DFT results

| compound | case | theory | remark | Arrhenius activation energy of the defect diffusivity (q = +1, 100–400 °C) [eV] | log10 of the Arrhenius prefactor of the diffusivity in cm²/s for charge +1 between 100 and 400 °C |
|---|---|---|---|---|---|
| H interstitial in amorphous In-Hf-Zn-O (In:Hf:Zn = 3:1:2) | realization no. 5 of the 145-atom cell | HISS + transition-state theory with r2SCAN prefactors | a learned potential made the glass; the activation energy is too high, to judge by measurements on In-Ga-Zn oxides | 1.28 | -1.7 |
| interstitial H in amorphous In-Hf oxide (In:Hf = 5:1) | 155-atom sample no. 4 | HISS + transition-state theory with r2SCAN prefactors | a learned potential made the glass; the activation energy is too high, to judge by measurements on In-Ga-Zn oxides | 1.46 | -0.8 |
| H interstitial in amorphous In-Si-Zn-O (In:Si:Zn = 3:1:2) | realization no. 4 of the 145-atom cell | HISS + transition-state theory with r2SCAN prefactors | a learned potential made the glass; the activation energy is too high, to judge by measurements on In-Ga-Zn oxides | 1.00 | -2.1 |